Computed values

* NaAuUTe3 in Cmcm, #63: r²SCAN+rVV10 sizes of spin moments (with spin-orbit coupling, U) 2.07 μB
* K2Pu3Cl8 in C2/m: r²SCAN+rVV10 sizes of spin moments (with spin-orbit coupling, Pu) 5.03 μB, net spin moment (with spin-orbit coupling) 17.59 μB per formula unit
* AlTa2O6 in P4_2/mnm, #136: r2SCAN sizes of spin moments (with spin-orbit coupling, Ta) 0.18 μB
* GdPdSn in Pnma, #62: r2SCAN sizes of spin moments (with spin-orbit coupling, Gd) 7.09 μB